First-principles data

At the PBEsol level, TaMo4 in I4/m (+2.4% biaxial strain in the (001) plane) shows a lowest optical phonon at the zone centre (negative if imaginary) of 146.2 cm⁻¹.
According to HSE06+D3(BJ), hexagonal WZrMo2S8 in P-6m2, hexagonal has a lowest optical phonon at the zone centre (negative if imaginary) of 22.77 cm⁻¹.
According to r2SCAN, FrRb2TaO4 in I-42m (-1% biaxial strain in the (001) plane) has a lowest optical phonon at the zone centre (negative if imaginary) of -32.37 cm⁻¹, a mean electronic relative permittivity of 2.722, a long-wavelength refractive index (mean over directions) of 1.650 and a birefringence (extraordinary less ordinary index) of -0.008.
At the r2SCAN level, LaSc2Cu in P4mm shows a lowest optical phonon at the zone centre (negative if imaginary) of 74.70 cm⁻¹.